crystal & symmetry & theory & remark & formation energy from the elements [eV per atom] \\
\hline
beta-Al$_9$Mn$_3$Si & - & MS0 & - & -0.2 \\
TiNbSb & I4mm & PBEsol & - & -0.4 \\
TaW2MoN4 & P-6m2 & HSE06 & doubtful: it includes the strain energy of another functional's geometry & -0.4 \\
Sb2AsTeSe & C2/m & rev-vdW-DF2 & - & -0.1 \\
trigonal Nb$_3$TiC$_2$P$_2$ & P3m1 & r2SCAN & - & -1.0 \\
PtCo2NiGe4 & Pm & r2SCAN & - & -0.2 \\
hexagonal Ni$_2$BaSi & P6$_3$/mmc & r2SCAN & - & -0.4 \\
cubic NiSrSi & P2$_1$3 & LDA & doubtful: it includes the strain energy of another functional's geometry & -0.6 \\